First-principles data

Compound	Space group	System	Functional	Remark	Result
Mg3Sr	Fm-3m, #225	-	DFT-PBEsol	-	volumetric mass density 2.420 g/cm3; average nearest-neighbor distance 3.295 Å; lattice constant a 7.609 Å; mean Sr-site bond distance (CN = 8) 3.295 Å
Au4V	I4/mmm, #139	(001) plane strained biaxially by +3%	DFT-r2SCAN	without LO-TO splitting	ω_max(Γ) 237 cm⁻¹
IrRu	P3m1, #156	-	DFT (LDA)	doubtful: it includes the strain energy of another functional's geometry	formation enthalpy 0.02 eV atom⁻¹
B2Co2Sc	Fddd, #70	-	DFT-HSE06	-	calculated energy band gap 0.00 eV